Computed values

Compound  Symmetry  System  Theory  Remark  Ionization energy [eV]
Al2CO  P-6m2  (11-20) surface, 6.9 Å film  r2SCAN+rVV10  -  5.4
SnSi₃(1 0 0) slab  C2/m  13.2 Å slab, dangling bonds saturated with H  rev-vdW-DF2  -  4.8
Al₄C₂Si(112̄0) slab  R3̄m  7.1 Å thick film  DFT-PBE  -  4.1
Hf₃Se₄STe  -  ultrathin sheet  PBE0@PBE  -  6.1
α-sodium disulfide(101̄0) slab  P6̄2m  4.4 Å thick film  DFT-PBEsol  -  3.4
InSb₃Se₃S₃  -  ultrathin sheet  DFT-PBEsol  doubtful  5.2
bismuth arsenide(112̄0) slab  R3m  4.2 Å thick film  DFT-PBE  -  4.2
ilmenite-type magnesium metasilicate(0001) slab  -  4.6 Å thick film  PBE+D3(BJ)  -  4.6